gas-phase reaction Rh(acac)3 → Rh(acac)2 + acac, acac: acetylacetonate | a collision-limit estimate on r2SCAN-D4//PBE0-D3(BJ) with Lindemann falloff (remark: not checked against measurements) | lg(k_upper / s⁻¹) at 300 °C, 100 Pa of N2: -5.9
Cu2O [Pn-3m], N on O's site next to interstitial H, in its lowest form at each charge | DFT-HSE06 (remark: not checked against measurements) | lowest principal elastic dipole moment at charge 0 (positive sign: defect expands the lattice): -0.7 eV | middle principal value of the elastic dipole tensor Pij at q = 0 (positive = expands the crystal): 1.6 eV | P1 in the 0 charge state (elastic dipole principal values ordered P1 ≥ P2 ≥ P3, positive for dilatation of the crystal): 2.7 eV
amorphous In-Ga-Zn-O (In:Ga:Zn = 1:3:6), In atom (bonded to 5 O; 3.63 Å from the defect) at interstitial H (charge +1; as a hydroxyl; nearest metals Ga at 2.4 Å, Zn at 2.6 Å, Zn at 2.7 Å, Zn at 2.8 Å and Ga at 3.2 Å) | DFT-r2SCAN (remark: such values missed their lab check, which had only other elements; a learned potential made the glass) | indium-115 quadrupolar coupling C_Q: 227 MHz | EFG asymmetry parameter η: 0.30
AlN(0001), with NH2 on three in four of the top Al atoms and NH3 on the rest, tricarbonyl(cycloheptatriene)molybdenum adsorbed, 1.00 nm² cell, gas at 10 Pa | transition-state theory on HSE06-D3(BJ)//r2SCAN+rVV10 (remark: not checked against measurements; the polar slab has an unscreened field) | log10 of the equilibrium fractional coverage of the molecular (non-dissociated) precursor state at 250 °C, ignoring its reactions: -7.5
dissociation of adsorbed HCOOH into adsorbed COOH and H on O-precovered Mo(110) (6.2 O atoms per nm²), in-plane cell area 1.12 nm² | RPBE//rev-vdW-DF2 (remark: the layer rearranges into a higher form than its reference, and a lower one may exist; the barrier may be too high, as the path starts above the reactants' lowest state) | energy barrier for the surface reaction from the adsorbed initial state: 0.27 eV
InGaZnO4 with an amorphous structure, Ga atom (with a share of the trapped electrons; neighbours O at 1.88, 1.89 and 1.90 Å; nearest metal Ga at 2.60 Å; 1.56 Å from the defect) at an O vacancy (charge 0; the missing O was bonded to 2 Ga and 1 Zn; nearest metals Ga at 1.6 Å, Ga at 1.6 Å, Zn at 2.0 Å, Zn at 3.8 Å and In at 3.8 Å) | DFT-r2SCAN (remark: not checked against measurements; a learned potential made the glass; with the core hole its sign may differ) | initial-state Ga 1s core-level binding energy shift relative to the Ga average in the defect-free film: 0.52 eV | initial-state contribution to the Ga 1s binding energy shift, referenced to the same atom with no defect present: 0.42 eV
gaseous NiCl2(AsH3), name: (arsine)dichloronickel | binary-encounter-Bethe (BEB) theory on Hartree-Fock orbitals with an ωB97M-V threshold (remark: not checked against measurements; its ionization threshold is unsure; Hartree-Fock's electronic state may differ from DFT's) | total electron impact ionisation cross-section at 70 eV: 13.6 Å² | total electron impact ionisation cross-section at 100 eV: 13.1 Å² | total electron impact ionisation cross-section at 200 eV: 10.4 Å² | total electron impact ionisation cross-section at 500 eV: 6.21 Å² | total electron impact ionisation cross-section at 1000 eV: 3.82 Å²
WSi2 (tungsten silicide) [I4/mmm, #139], C11b-type, sheared along [100] on the (013) plane, remaining stresses relaxed to zero | DFT-r2SCAN | volumetric strain at a shear strain of 19%: 3.3 % | volumetric strain at a shear strain of 21%: 4.2 % | volumetric strain at a shear strain of 24.5%: 6.7 %
the reaction Ir(MeCp)* → Ir(cyclo[C(CH2)CHCHCHCH])* + H* on Ir(111) | RPBE//rev-vdW-DF2 (remark: the barrier may be too low, as DFT didn't follow the whole path) | energy barrier for the surface reaction from the adsorbed initial state: 1.10 eV
amorphous In-Ga-Zn-O (In:Ga:Zn = 10:1:1), In atom (bonded to 5 O and 1 H; to 5 O without the defect; 2.44 Å from the defect) at interstitial H (charge -1; as H on metal; nearest metals In at 1.9 Å, In at 1.9 Å, In at 2.4 Å, Zn at 2.7 Å and In at 3.0 Å) | DFT-r2SCAN (remark: not checked against measurements; a learned potential made the glass; usually not the lowest form at this charge; without the cell's charged background, about 0.2 eV higher per unit of positive charge; with the core hole its sign may differ) | initial-state In 1s core-level binding energy shift relative to the In average in the defect-free film: 0.04 eV | initial-state contribution to the In 1s binding energy shift, referenced to the same atom with no defect present: -0.03 eV
amorphous In-Ga-Zn-O (In:Ga:Zn = 2:3:1), O atom (neighbours Ga at 1.83 Å (which has 3 O), In at 2.22 Å (5 O), In at 2.26 Å (6 O); 3.17 Å from the defect) at an O vacancy (charge +1; the missing O was bonded to 2 Ga and 1 Zn; nearest metals Ga at 1.8 Å, Ga at 1.8 Å, Zn at 2.7 Å, Ga at 3.5 Å and Zn at 3.5 Å) | HSE06 on r2SCAN geometries (remark: not checked against measurements; a learned potential made the glass; this form is never the stable one in HSE06) | isotropic ¹⁷O hyperfine constant a_iso: -25.1 MHz | ¹⁷O hyperfine tensor eigenvalue closest to zero: 0.3 MHz | ¹⁷O hyperfine principal value (intermediate in magnitude): -0.7 MHz | ¹⁷O hyperfine tensor eigenvalue of greatest magnitude: -75.0 MHz
reaction dmbd* → CH3C(CH)C(CH2)CH3* + H* on Ru(10-15), dmbd: 2,3-dimethylbutadiene | harmonic transition-state theory on rev-vdW-DF2 (remark: this method missed its lab check on barriers) | base-10 logarithm of the forward reaction rate constant in s⁻¹ at 200 °C: 5.5 | base-10 logarithm of the forward reaction rate constant in s⁻¹ at 300 °C: 6.8 | base-10 logarithm of the forward reaction rate constant in s⁻¹ at 400 °C: 7.8 | log10 of the reverse rate constant in s⁻¹ at 300 °C, per site at unit coverages: 6.4 | log₁₀ of the surface reaction probability per collision from the gas phase at 300 °C: 0.0
bare Ag(100) following chlorine adsorption, 6.0 × 10¹⁴ cm⁻² Cl added, reaction HCl(g) → Cl(surface) + 1/2 H2(g), surface area of 1.33 nm² per cell | rev-vdW-DF2//r2SCAN+rVV10 (remark: r2SCAN+rVV10 missed its lab check) | avg. reaction energy, zero to current coverage: -0.90 eV
gas-phase dissociative electron attachment e⁻ + AlMe(OEt) → AlMe + OEt⁻ | r2SCAN-D4//ωB97X-D3(BJ) (remark: not checked against measurements) | 0 K thermochemical limit for the reaction: 1.96 eV
Al(N(CH3)2)Br2 adsorbed on Al-terminated γ-TiAl(110) | rev-vdW-DF2 | ΔE_ZPE,ads: 0.02 eV | net QTAIM charge on the adsorbate: -1.14 e | work-function difference between the surface with and without the adsorbate, one adsorbate per 1.37 nm²: 0.19 eV | wavenumber of the stiffest harmonic adsorbate mode: 3006 cm^-1
4H-carborundum, Ni_{i} center, overall spin moment 1 μB when the defect charge is +1, 0 μB when it is 0 | HSE06 + one-dimensional multiphonon theory (remark: the carrier changes its orbital on the way; from an extrapolated curve; near or past the s-wave limit, so it only shows fast capture; such values missed their lab check badly, and real capture can be far faster) | hole capture cross section by direct multiphonon emission at 300 K for the defect in charge state 0: 6e-15 cm² | hole capture cross section by direct multiphonon emission at 150 K for the defect in charge state 0: 6.9e-15 cm² | hole capture cross section by direct multiphonon emission at 450 K for the defect in charge state 0: 6e-15 cm² | nonradiative hole capture coefficient at 300 K, direct multiphonon emission, for a centre initially in charge state 0: 5.5e-08 cm³/s | activation energy of the hole capture cross section near 300 K for charge state 0: 0.00 eV
Si (elemental silicon), Si_{i} center, charge +1, spin 1/2, about C3v symmetry, nucleus: Si with 4 Si at 2.35 to 2.39 Å, 5.19 Å from the atom with the most spin | DD-PBE0 on HSE06 geometries (remark: this charge is never the stable one; rough, as it's sensitive to the k-mesh; the isotropic part lacks core polarization) | isotropic ²⁹Si hyperfine parameter A_iso: -8.09 MHz | ²⁹Si anisotropic hyperfine parameter b (with A∥ = a + 2b): -1.60 MHz
SiIN(CH3)2* dissociation to N(CH3)2* and SiI* on the Si termination of ZrSi2(021) (c < a < b setting) | rev-vdW-DF2 (remark: not checked against measurements) | reaction energy at infinite separation of the adsorbed species: -0.77 eV
wurtzite ZnO with Mg on 41.7% of the cation sites, stress-free, one quasi-random Zn28Mg20O48 cell | r2SCAN+rVV10 (remark: the same calculation in HSE06 missed its lab check) | calculated band gap Eg (counting any defect levels): 2.2 eV
the Ca adatom on Ca/Si-terminated R-3m CaSi2(11-20), top atoms shifted to the lowest form found in the cut's own cell | RPBE (remark: not checked against measurements; its lowest form is Si vacancy plus Si adatom plus Ca adatom; may include the magnetism of the slab's underside; uses lower magnetic states in which it wasn't relaxed; this form of the face wouldn't be stable in equilibrium) | ΔEf^eff vs. stoichiometric bulk at 300 °C: 0.50 eV
reaction AlH(Cp)* → Al(Cp)* + H* on Al-terminated Al3Ta(110) | r2SCAN+rVV10//rev-vdW-DF2 (remark: this method puts whole depositions too far uphill) | reaction energy at infinite separation of the adsorbed species: 0.68 eV
gas-phase dissociative ionization e⁻ + NEt → C2H5 + N⁺ + 2 e⁻, parent molecule: ethylnitrene | PBE0-D3(BJ)//ωB97X-D3(BJ) (remark: not checked against measurements) | 0 K thermochemical limit for the reaction: 17.95 eV
gaseous GaH2(NH3), name: amminedihydridogallium | ωB97M-V//ωB97X-D3(BJ) | gallium 4p content of the orbital vacated by vertical electron removal: 59 % | gallium 4s content of the orbital vacated by vertical electron removal: 19 % | hydrogen 1s content of the orbital vacated by vertical electron removal: 14 % | residual weight of the vertically ionized orbital after projecting out the occupied free-atom shells: 7 % | root-mean-square orbital radius r_rms of the electron removed by vertical ionization: 1.8 Å
gaseous Ir(NH2)2, name: diamidoiridium | ωB97M-V//ωB97X-D3(BJ) (remark: a ground state's spin is unsure) | energy of the optimised cation relative to the vertically ionised molecule: -0.31 eV